Calculated properties

Crystal; Symmetry; System; Theory; Result
InGaSTe; -; Co substituting for Ga in a sheet, 1 in 9; r2SCAN; "lattice parameter a 3.913 Å; thickness excluding van der Waals radii 5.177 Å; average nearest-neighbor distance at the 4-coordinate dopant site 2.458 Å; per-atom area change ΔA/A0 -2.715 %"
In2Ga4Te3S3; -; sheet; r2SCAN; "lattice parameter a 3.942 Å; b-axis length 22.75 Å; thickness excluding van der Waals radii 5.565 Å"
Sr₃Ag₈In₃; C2/m, no. 12; Sn-on-In substitution (next to 6 Ag and 2 In), 1-in-6 replacement; r2SCAN; "lattice parameter a 10.95 Å; b-axis length 14.29 Å; c 4.770 Å; average nearest-neighbor distance at the 8-coordinate dopant site 3.042 Å; ΔV_atom/V_atom 0.180 %"
Y₄CuSn₈; Pmm2, no. 25; -; r2SCAN; "lattice parameter a 4.325 Å; b-axis length 4.398 Å; c 17.29 Å"
ZnAl₃; -; film, in (110) orientation,, parent-cubic {100} orientation, with a thickness of about 8 Å; PBEsol; "lattice parameter a 4.000 Å; b-axis length 7.851 Å; nearest-neighbor distance averaged over all atoms 2.769 Å; thickness excluding van der Waals radii 6.119 Å"
Sc₅Si₂Sb; Fmmm, no. 69; Zr-on-Sc substitution (4-fold site), 1-in-20 replacement; r2SCAN; "lattice parameter a 10.20 Å; b-axis length 10.21 Å; c 12.75 Å; average nearest-neighbor distance at the 4-coordinate dopant site 2.801 Å; ΔV_atom/V_atom -0.123 %"
NiAu₇; Fm-3m, no. 225; Ag-on-Au substitution (next to 10 Au and 2 Ni), 1-in-28 replacement; r2SCAN; "lattice parameter a 8.115 Å; average nearest-neighbor distance at the 12-coordinate dopant site 2.867 Å; ΔV_atom/V_atom -0.066 %"
GeSb4Se4; P-3m1; Bi substituting for Ge, 1 in 4; r2SCAN+rVV10; "lattice parameter a 4.132 Å; c 16.63 Å; average nearest-neighbor distance at the 6-coordinate dopant site 2.944 Å; ΔV_atom/V_atom 0.854 %"
YCuTe₂; P2/m, no. 10; Sb-on-Te substitution (next to 2 Cu), 1-in-16 replacement; r2SCAN; "lattice parameter a 6.869 Å; b-axis length 4.334 Å; c 7.498 Å; average nearest-neighbor distance at the 2-coordinate dopant site 2.525 Å; ΔV_atom/V_atom -0.524 %"
Cd₃Zn₂Se₃Te₂; P1, no. 1; Mg-on-Zn substitution (next to 3 Se and 1 Te), 1-in-6 replacement; r2SCAN; "lattice parameter a 4.336 Å; b-axis length 6.122 Å; c 11.50 Å; average nearest-neighbor distance at the 4-coordinate dopant site 2.648 Å; ΔV_atom/V_atom 1.005 %"
Ag₆Cu; Immm, no. 71; -; r2SCAN; "lattice parameter a 2.894 Å; b-axis length 3.953 Å; c 20.20 Å; density ρ 10.22 g/cm3; nearest-neighbor distance averaged over all atoms 2.792 Å; mean separation ⟨d⟩ between silver and its 12 closest neighbors 2.866 Å"
Sr₇Bi₃O₂; I4/mmm, no. 139; Pb-on-Sr substitution (site 3 of 3), 1-in-14 replacement; r2SCAN; "lattice parameter a 5.068 Å; average nearest-neighbor distance at the 2-coordinate dopant site 2.635 Å"